U3Hf2ZrN6 (C2/m) by r2SCAN → Fermi-level DOS including spin-orbit effects 0.40 per eV per atom